DFT results

glassy InGaZnO4, In atom (bonded to 6 O; to 5 O without the defect; 3.87 Å from the defect) at an O vacancy (charge +2; the missing O was bonded to 1 In, 2 Ga and 1 Zn; nearest metals In at 2.3 Å, Zn at 2.3 Å, Ga at 2.4 Å, Ga at 2.7 Å and Ga at 2.9 Å) by HSE06 on r²SCAN geometries (remark: such values missed their lab check, which had only other elements; a learned potential made the glass; includes a lasting rearrangement of the glass) => ¹¹⁵In nuclear quadrupole coupling constant (C_Q) -199 MHz